Computed values

CoCN2 [P63/mmc]
functional: PBEsol
electronic density of states near the Fermi level (within about 0.4 eV): 0.401 states/eV per atom

AuUSb2 [P4/nmm, #129], +2% (001) biaxial strain
functional: r2SCAN
electronic density of states near the Fermi level (within about 0.4 eV): 0.805 states/eV per atom
maximum local spin moment: 2.458 μ_B

Mo2Ta2S7Te [P3m1, #156]
functional: rev-vdW-DF2
electronic density of states near the Fermi level (within about 0.4 eV): 0.372 states/eV per atom

MoAl [R-3m, #166]
functional: HSE06
electronic density of states near the Fermi level (within about 0.4 eV): 0.481 states/eV per atom
relative energy vs. the C2/m polymorph: 169.5 meV/atom

Sn3Cu8 [C2/m, #12], lattice fixed to that of Ag8Sn3
functional: r2SCAN
electronic density of states near the Fermi level (within about 0.4 eV): 0.302 states/eV per atom

Ru4Co8Nb3Hf [Pm-3m, #221]
functional: PBEsol
electronic density of states near the Fermi level (within about 0.4 eV): 1.471 states/eV per atom
spin polarization P close to the Fermi level: -48.22 %
maximum local spin moment: 1.261 μ_B

Rh2CoFe5 [P4_2/mmc, #131]
functional: vdW-DF2
electronic density of states near the Fermi level (within about 0.4 eV): 0.968 states/eV per atom
spin polarization P close to the Fermi level: -37.73 %
maximum local spin moment: 2.778 μ_B

NTe [P-6m2, #187]
functional: r2SCAN+rVV10
electronic density of states near the Fermi level (within about 0.4 eV): 0.464 states/eV per atom
relative energy vs. the Cmcm polymorph: 671.4 meV/atom

Al2TaHf3C2 [P-3m1, #164], P-3m1 chemical order, 17% hetero-pairs
functional: r2SCAN
electronic density of states near the Fermi level (within about 0.4 eV): 0.292 states/eV per atom
relative energy vs. P3m1 ordering: 0.184 meV/atom

Nb3Ru5Co4 [Pmmm]
functional: HSE06
electronic density of states near the Fermi level (within about 0.4 eV): 0.654 states/eV per atom

CuSnBaSe3 [P2_1/m, #11], +1% (010) biaxial strain
functional: r2SCAN
electronic density of states near the Fermi level (within about 0.4 eV): 0.458 states/eV per atom
energy relative to the unstrained structure: 1.191 meV/atom
mean in-plane stress σ_∥ (positive = tensile): 0.584 GPa

Ca3Mn2N4 [C2/m], no spin
functional: vdW-DF-cx
electronic density of states near the Fermi level (within about 0.4 eV): 0.527 states/eV per atom

Bi4SrO6Br2 [I4/mmm, #139]
functional: PBEsol
electronic density of states near the Fermi level (within about 0.4 eV): 0.169 states/eV per atom

NiPd2RuSi4 [Pm, #6]
functional: PBEsol
electronic density of states near the Fermi level (within about 0.4 eV): 0.267 states/eV per atom

Pt9FeW2 [P4/mmm, #123]
functional: LDA
electronic density of states near the Fermi level (within about 0.4 eV): 1.125 states/eV per atom
spin polarization P close to the Fermi level: -32.18 %
maximum local spin moment: 3.107 μ_B

Mg2Ge [Pnma, #62]
functional: TASK
electronic density of states near the Fermi level (within about 0.4 eV): 0.062 states/eV per atom